Simulation summary

formula  space group  functional  remark  formation energy from the elements [eV/atom]  experiment
Cd₃S₃SnTe  Amm2  OFR2  doubtful: it includes the strain energy of another functional's geometry  -0.48  -
AlN₆Sc₂Y₃  Pmm2  DFT-HSE06  -  -1.72  -
GeNiV  I4/mmm  DFT-PBEsol  -  -0.26  -
CoNb₅Ta₄  P4/mmm  DFT-r2SCAN  -  0.02  -
Co₂Fe₃  C2/c  DFT-PBEsol  -  0.05  -
AlB2-type hafnium diboride  -  PET-OMAD-S (machine-learned potential)  -  -1.05  formation enthalpy -326.4 kJ/mol, or -1.128 eV/atom
Ag₂CeN₂  P3̄m1  DFT-HSE06  doubtful: it includes the strain energy of another functional's geometry  -0.31  -
RuScSn₅  P4/mmm  LAK  doubtful: it includes the strain energy of another functional's geometry  0.03  -